Calculated properties

With r2SCAN-D4//ωB97X-D3(BJ), we obtain for gaseous Ru(CO)2(N2) (name: dicarbonyl(dinitrogen)ruthenium) (remark: not checked against measurements) a vertical ionization potential of 7.52 eV, an adiabatic ionization energy of 7.49 eV, a vertical first electron affinity of 1.46 eV, an EA (adiabatic) of 1.81 eV and a vertical detachment energy of the anion of 1.97 eV.

Calculations on gaseous FeI (name: iron monoiodide) with r2SCAN-D4//ωB97X-D3(BJ) (remark: not checked against measurements; a ground state's spin is unsure) yield a vertical ionization potential of 7.68 eV, an adiabatic ionization energy of 7.57 eV and an EA (adiabatic) of 1.83 eV.

With ωB97M-V//ωB97X-D3(BJ), we obtain for gaseous Ge(SH)3 (name: tris(sulfanyl)germanium) (remark: not checked against measurements) a vertical ionization potential of 8.03 eV, an adiabatic ionization energy of 7.00 eV, a vertical first electron affinity of 2.03 eV, an EA (adiabatic) of 2.87 eV and a vertical detachment energy of the anion of 3.57 eV.

Calculations on gaseous Nb(NMe2)3 (name: tris(dimethylamido)niobium) with ωB97M-V//ωB97X-D3(BJ) (remark: not checked against measurements) yield a vertical ionization potential of 5.89 eV and an adiabatic ionization energy of 5.11 eV.

Calculations on gaseous SiCl(NH2)3 (name: triaminochlorosilane) with r2SCAN-D4//ωB97X-D3(BJ) (remark: not checked against measurements) yield a vertical ionization potential of 8.94 eV and an adiabatic ionization energy of 8.55 eV.

With r2SCAN-D4//ωB97X-D3(BJ), we obtain for gaseous VO(OH)3 (name: trihydroxooxovanadium) (remark: not checked against measurements) a vertical ionization potential of 10.96 eV, an adiabatic ionization energy of 10.91 eV, a vertical first electron affinity of 0.11 eV, an EA (adiabatic) of 1.08 eV and a vertical detachment energy of the anion of 2.05 eV.

With ωB97M-V//ωB97X-D3(BJ), we obtain for gaseous ZrCl2(NEtMe) (name: dichloro(ethylmethylamido)zirconium) (remark: not checked against measurements) a vertical ionization potential of 6.89 eV, a first adiabatic ionization energy (cation relaxes to a rearranged structure) of 6.59 eV, a vertical first electron affinity of 0.71 eV, an EA (adiabatic) of 0.82 eV and a vertical detachment energy of the anion of 0.86 eV.

With CCSD(T)//ωB97X-D3(BJ), we obtain for gaseous SiMe3(NMe2) (name: (dimethylamino)trimethylsilane (DMATMS)) (remark: not checked against measurements) a vertical ionization potential of 8.16 eV and an adiabatic ionization energy of 7.63 eV.

Calculations on gaseous PMe2(iPr) (name: isopropyldimethylphosphine) with r2SCAN-D4//ωB97X-D3(BJ) (remark: this method's mean absolute error is over its lab check's limit) yield a vertical ionization potential of 8.11 eV.

Calculations on gaseous TiCl4(NH3) (name: amminetetrachlorotitanium) with ωB97M-V//ωB97X-D3(BJ) (remark: not checked against measurements) yield a vertical ionization potential of 10.88 eV, an adiabatic ionization energy of 9.86 eV and a vertical first electron affinity of 2.30 eV.

Calculations on gaseous Ir(CO)(NO) (name: carbonyl(nitrosyl)iridium) with PBE0-D3(BJ)//ωB97X-D3(BJ) (remark: not checked against measurements; the double hybrid and the other functionals disagree) yield a vertical ionization potential of 8.91 eV, an adiabatic ionization energy of 8.65 eV and an EA (adiabatic) of 1.58 eV.

Calculations on gaseous Au(NH3) (name: amminegold) with B2GP-PLYP-D3(BJ)//ωB97X-D3(BJ) (remark: not checked against measurements) yield a vertical ionization potential of 7.07 eV, an adiabatic ionization energy of 6.79 eV, a vertical first electron affinity of 0.78 eV, an electron affinity (adiabatic, anion in loosely held pieces) of 1.93 eV and an E(neutral) − E(anion) at the optimised anion geometry (weakly bound fragments) of 2.41 eV.